Simulation summary

Within LAK on r2SCAN geometries, an H atom (neighbours In at 1.71 Å (which has 3 O); nearest O at 2.70 and 3.15 Å) at interstitial H (charge -1; as H on metal; nearest metals In at 1.7 Å, Zn at 2.8 Å, Ga at 3.6 Å and Ga at 3.8 Å) in low-density amorphous structure of InGaZnO₄ at 4.75 grams per cubic centimetre (remark: such values missed their lab check, which had only other elements; a learned potential made the glass; usually not the lowest form at this charge) is found to have a NQCC C_Q for ²H of 0.069 MHz and a η (EFG) of 0.02.